Computed values

ZnInGaO4 (IGZO) in R3m, rhombohedral, O vacancy, 1×10²⁰ cm⁻³ neutral defects on Ga1In3-coordinated oxygen sites of the ordered structure | HSE06 (partly with r2SCAN force constants) + T-matrix and Boltzmann transport (remark: the same calculation in r2SCAN missed its lab check; the real, disordered material conducts heat much less well; a lower structure may have been missed; this charge state may not be the stable one) | mode-averaged phonon-defect scattering rate at ν = 0.5 THz: 0.078 ns⁻¹ | mode-averaged phonon-defect scattering rate at ν = 1 THz: 1.4 ns⁻¹ | mode-averaged phonon-defect scattering rate at ν = 1.5 THz: 10 ns⁻¹
ZnO (zinc monoxide), Ce_Zn defect, +2 charge state, 1 × 10²⁰ defects per cm³, excluding phonon scattering by free carriers | HSE06 (partly with r2SCAN force constants) + T-matrix and Boltzmann transport (remark: the same calculation in r2SCAN missed its lab check on dopants that give free carriers; the defect's scattering is probably a little low; the longest shear waves are probably too slow) | mode-averaged phonon-defect scattering rate at ν = 0.5 THz: 0.80 ns⁻¹ | mode-averaged phonon-defect scattering rate at ν = 1 THz: 19 ns⁻¹